{"formula": "Li3CeBi2S6", "sg": "C2/m", "xc": "r²SCAN", "energy of formation [eV/atom]": -1.25}
{"formula": "Au2AsP2", "sg": "C2/m", "xc": "r²SCAN", "interband ε2 (3 eV)": 16, "interband ε2 (5 eV)": 12}
{"formula": "LuRh3B2", "sg": "P6/mmm", "xc": "r²SCAN", "states at the Fermi level per eV per atom of its element (Lu 5d)": 0.31, "states at the Fermi level per eV per atom of its element (Lu 4f)": 0.002, "states at the Fermi level per eV per atom of its element (Rh 4d)": 0.38, "states at the Fermi level per eV per atom of its element (B 2p)": 0.19}
{"formula": "Ti4Rh3Zn", "sg": "P4/mmm", "xc": "r²SCAN", "mean Bader charge (Ti) [e]": 1.33, "mean Bader charge (Rh) [e]": -1.44, "mean Bader charge (Zn) [e]": -1.00}
{"formula": "La2H4Se", "sg": "R-3m", "xc": "r²SCAN", "mean electron mass [m_e]": 1.10}
{"formula": "CH8N3O4PS", "sg": "C2/c", "xc": "r2SCAN+rVV10 shifted to the HSE06 gap", "refractive index at 589 nm (at 33° from a)": 1.69, "refractive index at 589 nm (along b)": 1.69, "refractive index at 589 nm (at 50° from c)": 1.73}
{"formula": "TaCo4Al3", "sg": "I4/mmm", "xc": "r²SCAN", "log moment slope with log volume": 1.55, "hydrostatic bulk modulus [GPa]": 197}
{"formula": "Ba4Cr2WMoO12", "sg": "R-3m", "xc": "r2SCAN+U", "electron mass (in the ab plane) [m_e]": 1.2}
{"formula": "Ca3Pd8In", "sg": "R3m", "xc": "r²SCAN", "volume [Å³/atom]": 18.4}
{"formula": "TlCdNpCl6", "sg": "P-31c", "xc": "r2SCAN+rVV10", "magnetisation [T]": 0.17}
{"formula": "In2Nb3Cl9", "sg": "C2/m", "xc": "r²SCAN", "elastic constant (C11) [GPa]": 17.5, "elastic constant (C12) [GPa]": 13.6, "elastic constant (C13) [GPa]": 5.5, "elastic constant (C22) [GPa]": 19.1, "elastic constant (C23) [GPa]": 8.2, "elastic constant (C33) [GPa]": 27.7}
{"formula": "CoPO4", "sg": "Cmcm", "xc": "r2SCAN+U", "mean Bader charge (Co) [e]": 1.84, "mean Bader charge (P) [e]": 3.89, "mean Bader charge (O) [e]": -1.43}
{"formula": "Cs2SrCaBi2", "sg": "P-4m2", "xc": "r2SCAN+rVV10", "distance to the next valence band [eV]": 0.00}
{"formula": "Rb2Au2ThSe4", "sg": "C2/m", "xc": "r2SCAN+rVV10", "electrons per atom (filled shells, Rb 4p)": 6.0, "band centre from the valence band top (filled shells, Rb 4p) [eV]": -11.47, "electrons per atom (filled shells, Au 5d)": 9.7, "band centre from the valence band top (filled shells, Au 5d) [eV]": -3.87, "electrons per atom (filled shells, Th 6d)": 2.4, "electrons per atom (filled shells, Th 5f)": 0.6}
{"formula": "MgTa2N3", "sg": "P6_3/mcm", "xc": "r²SCAN", "reflectance (450 nm) [%]": 43, "reflectance (550 nm) [%]": 44, "reflectance (633 nm) [%]": 46, "reflectance (650 nm) [%]": 46}
{"formula": "CaC8O4F4·4H2O", "sg": "P2_1/m", "xc": "r2SCAN+rVV10", "mean electron mass [m_e]": 7.10}